Formula & Space group & Functional & Result \\
\hline
Mo4W2VNb2 & C2/m & r2SCAN & mean Bader basin volume V_Bader of Nb 15.3 Å^3; mean Bader basin volume V_Bader of V 11.8 Å^3; mean Bader basin volume V_Bader of W 17.7 Å^3; mean Bader basin volume V_Bader of Mo 16.4 Å^3 \\
ScAlWO6 & P-31c & r2SCAN & ΔE_f -3.00 eV atom⁻¹ \\
C8H16CuN2O5 & Pmmn & r²SCAN+rVV10 & effective hole mass parallel to a 1.9 mₑ; b-axis hole effective mass 11 mₑ; hole eff. mass (c direction) 20 mₑ \\
Sc2NbRh5B2 & P4/mbm & r2SCAN & CIELAB lightness L* 77; a* (CIELAB colour) 0.00; CIELAB b* 0.00; chroma C* 0.00 \\